Computed values

francium lead fluoride Fr2PbF4 (space group I4/mmm) / r2SCAN meta-GGA / calculated Eg (direct) 3.85 eV / calculated band gap with SOC 3.07 eV / calculated min. direct gap (incl. SOC) 3.07 eV
Cr4SiSe8 (space group F-43m) / HSE06 hybrid DFT / calculated Eg (direct) 0.76 eV
lithium barium bismuth chloride LiBaBiCl6 (space group P312) / HSE06 hybrid DFT / calculated Eg (direct) 4.92 eV / calculated band gap with SOC 3.70 eV / calculated min. direct gap (incl. SOC) 3.71 eV
AgP2HS6 (space group C2/c) / r2SCAN meta-GGA / calculated Eg (direct) 2.34 eV
lanthanum indium oxide (LaInO3) (space group R-3c) / r2SCAN meta-GGA / calculated Eg (direct) 3.62 eV
strontium lanthanum tin nitride SrLa2SnN4 (space group Cmcm) / HSE06 hybrid DFT / calculated Eg (direct) 1.96 eV / calculated band gap with SOC 1.49 eV / calculated min. direct gap (incl. SOC) 1.95 eV
MgGe2VO6 (space group P21/c) / HSE06 hybrid DFT / calculated Eg (direct) 1.37 eV
lead technetium oxide Pb3TcO6 (space group Cmc21) / HSE06 hybrid DFT / calculated Eg (direct) 1.55 eV
CdZn3Te4 (space group P-43m) / GW (G0W0 from r2SCAN) / calculated Eg (direct) 2.28 eV / spectral weight of the quasiparticle peak at the VBM 0.78 / Z factor at the conduction band edge 0.80 / calculated band gap with SOC 2.01 eV / calculated min. direct gap (incl. SOC) 2.01 eV
MnSr2S2F2 (space group P-4m2) / HSE06 hybrid DFT / calculated Eg (direct) 3.98 eV
K4NaCuO2S (space group P4/mmm) / HSE06 hybrid DFT / calculated Eg (direct) 2.71 eV / calculated band gap with SOC 2.63 eV
radium lead oxide Ra2PbO4 (space group I4/mmm) / r2SCAN meta-GGA / calculated Eg (direct) 2.02 eV / calculated band gap with SOC 1.49 eV